Computed values

crystal, space group, system, theory, result
NTi2, P42/mnm, Ni interstitial defect (Ni_{i}), r2SCAN meta-GGA, atomic magnetic moment of nickel 0.0 μB; Ω_rel 9.4 Å^3; minimum Ni-Ti distance 2.19 Å; minimum Ni-N distance 2.64 Å
AlIr, Pm-3m, "substitutional Ni on the Al sublattice at an anti-phase boundary on (110), displacement vector 1/2[1-11], after lateral displacement from the ideal structure", r2SCAN meta-GGA, μ(Ni) at the nearest site to the fault plane 0.92 μB; magnetic moment of the nickel atom at a site remote from the fault plane 0.83 μB
Rh, Fm-3m, Ni on Rh's site at the intrinsic stacking fault on (111), r2SCAN meta-GGA, μ(Ni) at the nearest site to the fault plane 0.84 μB; magnetic moment of the nickel atom at a site remote from the fault plane 0.84 μB